With r²SCAN, we obtain for a Mn interstitial (Mn_i) in zircon-type ZrSiO4 (at the global minimum of its migration energy profile) (remark: not checked against measurements) a defect relaxation volume for q = 0 of 13.0 Å³.
Calculations on the reaction Ir(acac)(CO)2* → Ir(CH3C(O)CC(CH3)O)(CO)2* + H* on Ir(111) precovered with 3.7 NH per nm² (1.61 nm² cell, acac: acetylacetonate) with harmonic transition-state theory on r2SCAN+rVV10//rev-vdW-DF2 (remark: the same calculation in rev-vdW-DF2 missed its lab check on clean surfaces' barriers; the layer has a lower arrangement that the search missed; the barrier may be far too high, as the path may not begin at the reactant's lowest pose; the search may have missed a lower arrangement of the layer; may be too fast, as any rise to the separated fragments isn't counted) yield a log10(k1/s⁻¹), forward step, T = 200 °C of 3.4, a log10(k1/s⁻¹), forward step, T = 300 °C of 5.0, a log10(k1/s⁻¹), forward step, T = 400 °C of 6.1 and a base-10 logarithm of the reaction probability per incident gas molecule at 300 °C, if not blocked by the layer of 0.0.
Calculations on subsurface interstitial H beneath the Mo/Si-terminated tetragonal MoSi2(110) surface (adsorbate density 9.3 H nm⁻² (5/cell), lowest-energy subsurface position of the weakest-bound atom for depths down to 2.15 Å, remaining adsorbates on the surface) with rev-vdW-DF2 yield a H local vibrational mode (LVM) frequency, lowest of three, host frozen of 587 1/cm, a frequency ν of the second stiffest of the three localized H modes with the host held fixed of 1196 1/cm and a highest of the three vibrational frequencies of H (host atoms fixed) of 1554 1/cm.
With HSE06 on r2SCAN geometries, we obtain for an O atom (bonded to 1 In and 3 Zn; 3.04 Å from the defect) at an O vacancy holding one H (charge -1; as H on metal; the missing O was bonded to 3 In and 1 Zn; nearest metals Zn at 1.7 Å, In at 1.9 Å, In at 2.7 Å, Zn at 3.1 Å and In at 3.2 Å) in amorphous In-Ga-Zn-O (In:Ga:Zn = 5:1:6) (remark: such values missed their lab check; a learned potential made the glass; metals trap two of the electrons, and in HSE06 such forms are almost never as stable as charge +1) a ¹⁷O NMR quadrupolar coupling parameter C_Q of -3.08 MHz.
Calculations on the gas-phase protolysis Co(acac)2 + H2O2 → Co(acac)(OOH) + Hacac (Hacac: acetylacetone (enol), acac: acetylacetonate) with collision-limit rate theory on ωB97M-V//ωB97X-D3(BJ) (remark: this method missed its lab check on rates; no saddle was found, and the real rate may be far lower) yield an upper limit to log10 of the reaction efficiency k/k_coll at 100 °C (high-pressure limit) of -12.3, an upper limit to log10 of the reaction efficiency k/k_coll at 200 °C (high-pressure limit) of -9.3, an upper limit to log10 of the reaction efficiency k/k_coll at 300 °C (high-pressure limit) of -7.3 and an upper limit to log10 of the reaction efficiency k/k_coll at 400 °C (high-pressure limit) of -5.9.
Calculations on an O vacancy near the interface of orthorhombic HfO2(100) on amorphous SiO2 (1.8 Å into the orthorhombic HfO2 from interface 2, at a site bonded to 3 Hf, Fermi level at the VBM of orthorhombic HfO2, against O2 molecules) with r²SCAN (remark: one site in one model; not converged with the cell's size; not checked against measurements) yield a formation energy, charge state +2 of 0.50 eV, a formation energy, charge state +1 of 3.66 eV, a formation energy, charge state 0 of 6.95 eV and a formation energy, charge state -1 of 11.28 eV.
Calculations on a suspended (101)-oriented film, 1.13 nm in thickness, of W2N (ditungsten nitride) (I4_1/amd, tetragonal) ([010] transport at 300 K, slab of 18 atomic layers with two tungsten-terminated surfaces, each cleaved 0.94 Å above the subsurface N/W layer) with RPBE on rescaled r2SCAN geometries (remark: not checked against measurements; functionals differ widely on its moments) yield a ballistic-limit G/W (chemical potential shift Δμ = -0.2 eV) of 6.40 G₀/nm, a ballistic-limit G/W (chemical potential shift Δμ = -0.1 eV) of 6.40 G₀/nm, a ballistic-limit G/W (chemical potential shift Δμ = +0.1 eV) of 6.88 G₀/nm and a ballistic-limit G/W (chemical potential shift Δμ = +0.2 eV) of 6.59 G₀/nm.
With DD-RSH-CAM, we obtain for Ir replacing Sr (Ir_Sr) in Aurivillius-phase SBT (Cmc2_1, orthorhombic) (remark: a further charge may be stable) a highest stable defect charge state of 3 e and a lowest stable charge state q of -1 e.
Calculations on a Hf–Hf defect pair (Hf_Al–Hf_Al) in α-aluminium oxide (R-3c, rhombohedral) (charge +1, spin 1/2, about D3 symmetry) with PBEsol on HSE06 geometries yield a summed spin population Σρ(Al) of 0.03 electrons, a summed spin population Σρ(Hf) of 0.65 electrons and a summed spin population Σρ(O) of 0.33 electrons.
With ωB97M(2) with measured sublimation enthalpies, we obtain for WBr5(g) + 5 SiH(CH3)3(g) → W(s) + 5 SiBr(CH3)3(g) + (5/2) H2(g) (remark: the same calculation in ωB97M-V missed its lab check) a change in enthalpy on reaction, ΔH, at 298 K of -4.45 eV.
With RPBE//rev-vdW-DF2, we obtain for *N2O → *NO + *N on CH2CHCH2*-precovered Ru(0001), 2.9 CH2CHCH2* nm⁻² (supercell area of 1.02 nm²) an activation energy from the adsorbed reactant of 0.09 eV, an activation energy of the reverse reaction from the separately adsorbed products of 2.03 eV and an Ea,app (from the gas-phase reactant) of -0.17 eV.
With PBEsol ΔSCF on r2SCAN+rVV10 geometries, we obtain for a C atom (in C4H13N2Si; bonded to 2 H, N and C; one of 2 alike) of the adsorbed product of the step N-SiH2(NEt2)* + NH2 → N-SiH(NH2)(NEt2)* + H (earlier: SiH2(NEt2)2 binds at N-H and loses NEt2 as HNEt2) on β-Si3N4(0001) (6.0 NH2/nm², 6.0 NH/nm²) (θ = 0.67 nm⁻²) (remark: not checked against measurements; the product may have lower forms) a core-level C 1s binding-energy shift relative to C bonded to 2 H, N and C in gaseous SiH2(NEt2)2 of -1.25 eV.
With HSE06-D3(BJ)//r2SCAN+rVV10, we obtain for a neutral B atom on Ga's site in H-covered GaP(001)-2×2 (one H on each dimer, 1.18 nm² cell) (remark: r2SCAN+rVV10 missed its lab check) a segregation energy from the tenth atomic layer to the second atomic layer (negative if favourable) of -0.13 eV, a segregation energy from the tenth atomic layer to the fourth atomic layer (negative if favourable) of -0.50 eV, a segregation energy from the tenth atomic layer to the sixth atomic layer (negative if favourable) of -0.01 eV and a segregation energy from the tenth atomic layer to the eighth atomic layer (negative if favourable) of -0.14 eV.
Calculations on Pd on Si's site in zinc-blende SiGe (F-43m) (an ordered alloy, charge +2, atom: Si with 4 Ge at 2.39 to 2.42 Å, 3.9 Å from the defect) with PBEsol ΔSCF on r2SCAN geometries (remark: such values missed their lab check; one k-point can split like atoms by about 0.3 eV; the frozen core may make Si's shifts 10 to 20% too large; less sure, as charge may have moved towards the hole) yield an EB(Si 2p) − EB(Si 2p, perfect crystal) of 0.37 eV.
Calculations on W(CO)6 adsorbed on Si(111), with one CH3 on each top Si atom (coverage 0.87 per nm², intact) with r2SCAN+rVV10 (remark: not checked against measurements) yield an adsorption energy E_ads (negative = exothermic) of -0.34 eV.
With HSE, we obtain for a W–vacancy defect pair (W_Hf–V_Zr) in HfZrO4 (HZO) (Pc, monoclinic) (polar orthorhombic phase, Hf and Zr in alternate (001) planes, charge -1, spin 1/2, about C1 symmetry, nucleus: Zr with 7 O at 2.04 to 2.31 Å, 3.22 Å from the atom with the most spin) (remark: this charge is never the stable one; the isotropic part is numerically unsure by about 3 MHz; the isotropic part lacks core polarization) a ⁹¹Zr hyperfine interaction tensor eigenvalue closest to zero of 1.59 MHz, an A(⁹¹Zr) principal value (middle in magnitude) of 1.96 MHz and a ⁹¹Zr principal hyperfine coupling constant of largest magnitude of 2.12 MHz.